Q: What does MACE-MPA-0 (machine-learned potential) give for CdSc4Ir2 (No. 166)?
A: The elastic stiffness coefficient c44 is 42.39 GPa, the Poisson's ratio νH in the Hill approximation is 0.364, the speed of sound (longitudinal, polycrystalline) is 4.186 km s⁻¹, the transverse sound velocity vt of the polycrystalline aggregate is 1.938 km s⁻¹ and the ΘD (elastic) is 239.5 K.

Task: estimate the SevenNet-l3i5 (machine-learned potential) result for WMoCo2 (No. 123).
Answer: elastic stiffness coefficient c44 136.5 GPa, Poisson's ratio νH in the Hill approximation 0.384, speed of sound (longitudinal, polycrystalline) 5.495 km s⁻¹, transverse sound velocity vt of the polycrystalline aggregate 2.382 km s⁻¹ and ΘD (elastic) 340.0 K

Q: What does SevenNet-l3i5 (machine-learned potential) give for Cu2Al (I4/mmm) (on the lattice of Ni2Al)?
A: The elastic stiffness coefficient c44 is 84.82 GPa, the Poisson's ratio νH in the Hill approximation is 0.390, the speed of sound (longitudinal, polycrystalline) is 5.435 km s⁻¹, the transverse sound velocity vt of the polycrystalline aggregate is 2.306 km s⁻¹ and the ΘD (elastic) is 343.4 K.

Task: estimate the PET-OMat-S (machine-learned potential) result for TiCr2RuC2 (No. 194).
Answer: elastic stiffness coefficient c44 75.63 GPa, Poisson's ratio νH in the Hill approximation 0.311, speed of sound (longitudinal, polycrystalline) 7.527 km s⁻¹, transverse sound velocity vt of the polycrystalline aggregate 3.939 km s⁻¹ and ΘD (elastic) 597.6 K

Q: What does PET-MAD-S 1.6+D3(BJ) (machine-learned potential) give for Cs2AgCuBr6 (No. 139)?
A: The elastic stiffness coefficient c44 is 11.78 GPa, the Poisson's ratio νH in the Hill approximation is 0.246, the speed of sound (longitudinal, polycrystalline) is 2.759 km s⁻¹, the transverse sound velocity vt of the polycrystalline aggregate is 1.601 km s⁻¹ and the ΘD (elastic) is 168.8 K.

Task: estimate the GFN1-xTB (tight binding) result for In2Ga5N7 (No. 160).
Answer: elastic stiffness coefficient c44 38.86 GPa, Poisson's ratio νH in the Hill approximation 0.292, Vickers hardness predicted by an empirical model 6.706 GPa, speed of sound (longitudinal, polycrystalline) 5.132 km s⁻¹, transverse sound velocity vt of the polycrystalline aggregate 2.780 km s⁻¹ and ΘD (elastic) 383.6 K

Task: estimate the PET-OMat-S (machine-learned potential) result for Sr3Fe2O4Cl2 (I4/mmm).
Answer: elastic stiffness coefficient c44 25.88 GPa, Poisson's ratio νH in the Hill approximation 0.263, speed of sound (longitudinal, polycrystalline) 4.918 km s⁻¹, transverse sound velocity vt of the polycrystalline aggregate 2.789 km s⁻¹ and ΘD (elastic) 357.9 K

Q: What does PET-OMat-S (machine-learned potential) give for Cu6In2SnSb (P-6m2)?
A: The elastic stiffness coefficient c44 is 15.39 GPa, the Poisson's ratio νH in the Hill approximation is 0.405, the speed of sound (longitudinal, polycrystalline) is 3.580 km s⁻¹, the transverse sound velocity vt of the polycrystalline aggregate is 1.433 km s⁻¹ and the ΘD (elastic) is 185.4 K.